At the r2SCAN ΔSCF on r2SCAN+rVV10 geometries level, a surface O atom (bonded to 2 Hf, and to Si of the adsorbate; level with the adsorbate-free surface's top heavy atom) beside reacted Si2H6 (split into H5Si2 (on Hf and O) and H (on Hf)) on pristine (001) facet of m-HfO$_{2}$ (θ = 0.95 nm⁻²) (remark: its lab check passed, but had no case like this; the surface is metastable, as it has a lower form; other products may be lower) shows a BE(O 1s) relative to E$_{vac}$ of the surface prior to adsorption (single-line experimental calibration) of 537.29 eV, an oxygen 1s core-electron binding energy shift (ΔCEBE) from the same level in the substrate of 1.25 eV, an O 1s CLS in the initial-state approximation, relative to the substrate peak of 0.69 eV and a final-state component of the O 1s CLS (referenced to the substrate line) of 0.56 eV. At the r2SCAN ΔSCF on r2SCAN+rVV10 geometries level, a surface O atom (bonded to H and 2 Zn; donating an H bond to O; 0.2 Å above the adsorbate-free surface's top heavy atom; one of 2 alike) beside the adsorbed product of the step O-InMe(dmp)* + H2O → O-In(OH)(dmp)* + CH4 (earlier: InMe2(dmp) binds at O-H and loses Me as CH4; dmp = 3-dimethylaminopropyl) on hydroxylated wurtzite ZnO(0001), with 5.6 bridging OH per nm² (coverage 0.92 per nm²) (remark: its lab check passed, but had no case like this; the slab has an unscreened polarization field; the slab's own field lowers the top's lines by roughly 0.2 eV against the substrate's; the product may have lower forms) shows a BE(O 1s) relative to E$_{vac}$ of the surface prior to adsorption (single-line experimental calibration) of 534.02 eV, an oxygen 1s core-electron binding energy shift (ΔCEBE) from the same level in the substrate of 0.74 eV and an O 1s CLS in the initial-state approximation, relative to the substrate peak of -0.16 eV. At the r2SCAN ΔSCF on r2SCAN+rVV10 geometries level, a surface O atom (bonded to H and Si, and to Ga of the adsorbate; 0.1 Å above the adsorbate-free surface's top heavy atom) beside intact adsorbed GaMe2(OiPr) on (101) surface of α-cristobalite SiO$_{2}$ with a single-silanol density of 4.9 nm⁻² (θ = 0.61 nm⁻²) (remark: its lab check passed, but had no case like this) shows a BE(O 1s) relative to E$_{vac}$ of the surface prior to adsorption (single-line experimental calibration) of 539.44 eV, an oxygen 1s core-electron binding energy shift (ΔCEBE) from the same level in the substrate of 1.47 eV, an O 1s CLS in the initial-state approximation, relative to the substrate peak of 1.28 eV and a final-state component of the O 1s CLS (referenced to the substrate line) of 0.19 eV. According to PBEsol ΔSCF on r2SCAN+rVV10 geometries, a surface O atom (bonded to 3 Al; 1.3 Å below the adsorbate-free surface's top heavy atom) beside intact adsorbed RuCp2 on clean a-Al$_{2}$O$_{3}$ slab (θ = 0.90 nm⁻²) (remark: its lab check passed, but had no case like this; one small patch, and a learned potential made the glass; a bond of the surface opens) has a BE(O 1s) relative to E$_{vac}$ of the surface prior to adsorption (single-line experimental calibration) of 537.15 eV and an oxygen 1s core-electron binding energy shift (ΔCEBE) from the same level in the substrate of 0.26 eV.